First-principles data

crystal  space group  system  theory  result
LiZnVO4 (lithium zinc vanadium oxide)  #146  -  r2SCAN+U  bulk modulus B 74 GPa
MnFeTi2O6 (manganese iron titanium oxide)  #1  neutral vacant O site (Vac(O)), O-rich  r2SCAN  E_form 5.56 eV